First-principles data

[r²SCAN+rVV10] AlPoI (1 0 1) surface (P2_1/c): surface energy = 0.2 J/m²